The band of the Hf-O stretch of OH bonded to Hf (mixed with the motion of the slab's own bonds; the highest in wavenumber of 3 such; one mode per cell) at the reacting site before the step Hf-O-H* + InMe3 → Hf-O-InMe2* + CH4 (earlier: HfCl4 binds at O-H and loses Cl as HCl, then H2O replaces the grafted group's Cl with OH, releasing HCl (three times)) on (101) surface of α-cristobalite SiO$_2$ with 4.9 Q³ silanols/nm² (1.6 nm² cell) was studied in DFT-PBEsol, where its mean length of the stretching bonds equals 1.915 Å.